First-principles data

formula & symmetry & system & method & average binding energy E$_{b}$ of Li in the voids of the host lattice [eV/atom] & mean lithium intercalation potential [V] & volume expansion upon Li insertion [%] & lithium atoms accommodated per host formula unit \\
\hline
Li4Sc5Po6Te4 & P-3m1 & element: Li & r2SCAN+rVV10 & 2.28 & 2.28 & 1.9 & 1 \\